First-principles data

Q: What does HSE06 at r2SCAN's lattice give for the Ti_{Hf}–Oᵢ complex in ferroelectric orthorhombic HfO₂ (charge 0, at a 3-fold site of O, C1 symmetry, local vibrational mode: the only one, mainly a stretch of O-O) (remark: its lab check passed, but had no case like this; the structure may be metastable in r2SCAN)?
A: The harmonic vibrational frequency is 1050 cm^-1.

Q: What does r2SCAN+rVV10 give for WF₆ on α-cristobalite SiO₂(101) with 4.9 NH₂/nm² (non-dissociative adsorption, θ = 0.61 nm⁻²) (remark: not checked against measurements; the surface is metastable, as it has a lower form)?
A: The binding energy to the surface (negative if bound) is -0.94 eV.